Simulation summary

We ran HSE on Ba2CrO4 (P2_1/c, monoclinic) and found that its E_form is -2.6 eV atom⁻¹.
We ran r2SCAN+U on Ca4Mn3SbO12 (P-1, triclinic) and found that its E_form is -2.5 eV atom⁻¹.
We ran GGA-PBEsol on Ta2CrB2 (P4/mbm, tetragonal) and found that its E_form is -0.8 eV atom⁻¹.
We ran HSE on mullite-type Bi2Al4O9 and found that its E_form is -2.5 eV atom⁻¹.
We ran r2SCAN+rVV10 on Hf2ZrGaN (Cmcm, orthorhombic) and found that its E_form is -1.2 eV atom⁻¹.
We ran r²SCAN on Ba2Ag4Cd5 (Fmmm, orthorhombic) and found that its E_form is -0.2 eV atom⁻¹.
We ran r²SCAN on Mg2TeO5 (Cmcm, orthorhombic) and found that its E_form is -2.1 eV atom⁻¹.
We ran r2SCAN+U on orthorhombic yttrium chromite and found that its E_form is -3.2 eV atom⁻¹.
We ran r²SCAN on HfNb2C2 (R-3m, rhombohedral) and found that its E_form is -0.8 eV atom⁻¹.
When CdGa2SnP4 (I-42m, tetragonal) is calculated with HSEsol, the E_form is -0.3 eV atom⁻¹.
We ran r²SCAN on Ca2Zn(PO4)2 (C2/m) and found that its E_form is -2.8 eV atom⁻¹.
When Sc6As2S (P-62m, hexagonal) is calculated with r²SCAN, the E_form is -1.1 eV atom⁻¹.
We ran HSE on Mg2InSbO6 (R3) and found that its E_form is -2.1 eV atom⁻¹.
When Sr2OS (P4/nmm, tetragonal) is calculated with r2SCAN+rVV10, the E_form is -2.6 eV atom⁻¹.
We ran r2SCAN+rVV10 on Sc9Al3O2 (P-3m1, trigonal) and found that its E_form is -1.2 eV atom⁻¹.
When PdV2O6 (C2/c, monoclinic) is calculated with r2SCAN+U, the E_form is -1.9 eV atom⁻¹.
We ran r2SCAN+rVV10 on LaCuI (P-3m1, trigonal) and found that its E_form is -0.9 eV atom⁻¹.
We ran r²SCAN on Fe4Ni (Fmmm, orthorhombic) and found that its E_form is 0.0 eV atom⁻¹.
We ran HSE on NaGaP (C2/m) and found that its E_form is -0.4 eV atom⁻¹.
We ran r²SCAN on Dy5SiS5 (Cm, monoclinic) and found that its E_form is -2.1 eV atom⁻¹.
When Rb2S3 (Cmc21) is calculated with r2SCAN+rVV10, the E_form is -1.0 eV atom⁻¹.
When TlTi4S8 (R-3m, rhombohedral) is calculated with r²SCAN, the E_form is -1.4 eV atom⁻¹.
When KCuHfS3 (Cmcm) is calculated with HSE, the E_form is -1.4 eV atom⁻¹.
When Mn3Al2Si3O12 (Ia-3d, cubic) is calculated with r2SCAN+U, the E_form is -2.9 eV atom⁻¹. When it is measured, the formation enthalpy is -5686.9 kJ/mol, or -2.947 eV/atom (spessartine, 298 K).
We ran r²SCAN on SnGeO4 (I4_1md, tetragonal) and found that its E_form is -1.8 eV atom⁻¹.
When YPt2Sn (P6_3/mmc, hexagonal) is calculated with r²SCAN, the E_form is -1.1 eV atom⁻¹.
When Cu23Ag17 (P1, triclinic) is calculated with revTPSS, the E_form is 0.1 eV atom⁻¹.
We ran r²SCAN on Sr3Si2As4 (C2/c) and found that its E_form is -1.0 eV atom⁻¹.
When In3Se2 (R-3m, rhombohedral) is calculated with r2SCAN+rVV10, the E_form is -0.5 eV atom⁻¹.
When NiHf7O16 (P1, triclinic) (spin-restricted) is calculated with r2SCAN0, the E_form is -3.4 eV atom⁻¹.
We ran r²SCAN on Zr3V3C (Fd-3m, cubic) and found that its E_form is -0.2 eV atom⁻¹.
When Na2CoP2O7 (sodium cobalt pyrophosphate) (P-42_1m, tetragonal) is calculated with r2SCAN+U, the E_form is -2.3 eV atom⁻¹.